We ran r2SCAN+rVV10//rev-vdW-DF2 on the reaction Al(C2H5)2(acac)* → Al(C2H5)2* + acac* on Al/Cu-terminated η2-CuAl(001) (axes b < c < a) (acac: acetylacetonate) (remark: the same calculation in rev-vdW-DF2 missed its lab check; no saddle, and the path may rise further) and found that its proposed-path barrier height above the adsorbed initial state is 1.47 eV and its top of the proposed energy profile, with the gas-phase reactant as the zero of energy is -0.97 eV.

When CH2C(O)CHCC* → CH2CCHCC* + O* on the Al-terminated NiAl(100) surface is calculated with rev-vdW-DF2 (remark: this method missed its lab check; no saddle was found on the path), the proposed-path barrier height above the adsorbed initial state is 0.82 eV.

We ran optB88-vdW//rev-vdW-DF2 on the reaction MoO2(acac)2* → MoO2(acac)* + acac* on Mo(111) (acac: acetylacetonate) (remark: the same calculation in rev-vdW-DF2 missed its lab check; no saddle, as the path falls straight to the products) and found that its proposed-path barrier height above the adsorbed initial state is 0.17 eV.

We ran optB88-vdW//rev-vdW-DF2 on the Al(CH3)Cl–I bond-breaking step Al(CH3)ClI* → Al(CH3)Cl* + I* on Al-terminated D023-ZrAl3(110) (remark: the same calculation in rev-vdW-DF2 missed its lab check; no saddle, as the path falls straight to the products; the top lies below the separated reactants or products) and found that its proposed-path barrier height above the adsorbed initial state is -0.07 eV and its top of the proposed energy profile, with the gas-phase reactant as the zero of energy is -2.06 eV.

We ran optB88-vdW//rev-vdW-DF2 on the reaction SiH3Cl* → SiH2Cl* + H* on Ni/Si-terminated NiSi(111) precovered with 1.3 iPr-amd per nm² (1.54 nm² cell, iPr-amd: N,N'-diisopropylacetamidinate) (remark: the same calculation in rev-vdW-DF2 missed its lab check on clean surfaces' barriers; an adsorbed state may be short-lived; getting through the layer probably has a higher barrier; no saddle, as the path falls straight to the products) and found that its proposed-path barrier height above the adsorbed initial state is 0.31 eV.

We ran rev-vdW-DF2 on the reaction AlH(CH3)2* → AlH(CH3)* + CH3* on Al-terminated γ-TiAl(110) precovered with 3.7 CH3CH(CH3)O per nm² (1.37 nm² cell) (remark: this method missed its lab check on clean surfaces' barriers; an adsorbed state may be short-lived; the layer rearranges into a higher form than its reference, and a lower one may exist; the search may have missed a lower arrangement of the layer; the barrier may be far too high, as the top wasn't joined to the reactant; no saddle, as the path falls straight to the products; further bonds break past the saddle) and found that its proposed-path barrier height above the adsorbed initial state is 0.80 eV.

We ran r2SCAN+rVV10//rev-vdW-DF2 on the reaction Al(CH3)3* → Al(CH3)2* + CH3* on Al/Co-terminated CoAl(110) precovered with 3.3 PF3 per nm² (0.91 nm² cell) (remark: the same calculation in rev-vdW-DF2 missed its lab check on clean surfaces' barriers; it may split as it lands; the energy of spin polarization is rev-vdW-DF2's; no saddle, as the path falls straight to the products; the slab's lower magnetic state isn't used; DFT didn't follow the whole path) and found that its proposed-path barrier height above the adsorbed initial state is 0.31 eV.

We ran r2SCAN+rVV10//rev-vdW-DF2 on the elementary step Al(CH3CH(CH2)CH3)(C5H5)* -> Al(CH3CH(CH2)CH3)* + C5H5* over Al-terminated Ni2Al3(10-11) (remark: the same calculation in rev-vdW-DF2 missed its lab check; no saddle, as the path falls straight to the products) and found that its proposed-path barrier height above the adsorbed initial state is 0.28 eV.

When the reaction Sc(Me-amd)Cp2* → Sc(Me-amd)(Cp)* + (Cp)* on Al/Sc-terminated Al3Sc(111) (Me-amd: N,N'-dimethylacetamidinate) is calculated with optB88-vdW//rev-vdW-DF2 (remark: the same calculation in rev-vdW-DF2 missed its lab check; no saddle, as the path falls straight to the products), the proposed-path barrier height above the adsorbed initial state is 0.11 eV and the top of the proposed energy profile, with the gas-phase reactant as the zero of energy is -1.21 eV.

When the reaction MoBr4* → MoBr3* + Br* on Si-terminated Mo5Si3(110) is calculated with optB88-vdW//rev-vdW-DF2 (remark: the same calculation in rev-vdW-DF2 missed its lab check; it probably has a faster way to split; no saddle was found on the path), the proposed-path barrier height above the adsorbed initial state is 0.41 eV and the top of the proposed energy profile, with the gas-phase reactant as the zero of energy is -2.72 eV.

We ran r2SCAN+rVV10//rev-vdW-DF2 on the reaction SiH3Cl* → SiH3* + Cl* on Ni-terminated δ-Ni2Si(100) (axes b < a < c) precovered with 5.7 CO per nm² (1.05 nm² cell) (remark: the same calculation in rev-vdW-DF2 missed its lab check on clean surfaces' barriers; the layer rearranges into a higher form than its reference, and a lower one may exist; it may split as it lands; the barrier may be too high, as the path starts above the reactants' lowest state; no saddle was found on the path) and found that its proposed-path barrier height above the adsorbed initial state is 0.93 eV.

When the reaction Ir(MeCp)(cod)* → Ir(cod)* + (MeCp)* on Ir(211) precovered with 7.7 CO per nm² (1.82 nm² cell, cod: 1,5-cyclooctadiene) is calculated with rev-vdW-DF2 (remark: this method missed its lab check on clean surfaces' barriers; no saddle, and the path may rise further), the proposed-path barrier height above the adsorbed initial state is 0.97 eV and the top of the proposed energy profile, with the gas-phase reactant as the zero of energy is -0.40 eV.